PET-OMat-S+D3(BJ) (machine-learned potential) run on In2 S1 Se1 (P3̄m1) finished: volume = 27.9 A^3/atom
LDA run on C5 Si3 Ti2 (R3m), P substitutional on Si (P_Si) (site 2 of 3), x_P = 16.7% (remark: doubtful) finished: total spin moment per cell = 0.000 μ_B, highest spin magnetic moment among all atomic sites = 0.000 μ_B
PBEsol run on Al1 N1, slab cut parallel to the (112̄0) plane, thickness t ≈ 8 Å finished: electron affinity = 3.02 eV
PET-MAD-S 1.6 (machine-learned potential) run on La1 Ru2 Si2 (I4/mmm), (100) slab, 6.3-Å-thick slab finished: surface formation energy = 2.10 J/m2
PBEsol run on Cl1 N1 Zr1, nanosheet finished: unit-cell edge length a = 3.509 Å, unit cell dimension b = 4.113 Å, thickness excluding van der Waals radii = 5.609 Å
PBEsol run on Al2 Ga2 In1 Sb5 (R3m), (112̄0) slab, 6.6-Å-thick slab finished: surface formation energy = 0.57 J/m2
LDA+U run on calcite-type FeBO3 (R-3c), In substituting for Fe, 1 in 8 finished: total spin moment per cell = 5 μ_B, highest spin magnetic moment among all atomic sites = 4.192 μ_B
r2SCAN+D3(BJ)-ATM run on fcc Ac, (110) slab, 11.7-Å-thick slab (remark: doubtful) finished: density of electronic states g(E) within roughly 0.2 eV on either side of the Fermi level = 1.485 states/eV per atom
PET-OMat-S+D3(BJ) (machine-learned potential) run on S4 Se1 Zn5 (I4̄), neutral vacant Zn site (Va_Zn) (next to 3 S and 1 Se), 30-atom cell, μ_i = μ_i(pure element) finished: defect formation enthalpy ΔH_f = 3.87 eV
PBEsol run on Mo2 W1 (P3̄m1), (101̄0) slab, 11.5-Å-thick slab finished: surface formation energy = 3.36 J/m2
PET-OMat-S+D3(BJ) (machine-learned potential) run on Sb2SSeTe (R3m), neutral Se-on-Sb antisite (6-fold site), 35-atom cell, from the pure elements finished: defect formation enthalpy ΔH_f = 1.34 eV
MEAM (force field) run on bcc Fe, neutral vacancy (Va_Fe), 32-atom cell, μ_i = μ_i(pure element) finished: defect formation enthalpy ΔH_f = 1.85 eV; vs experiment: Fe (α, Im-3m): vacancy formation energy 1.6 eV (ferromagnetic)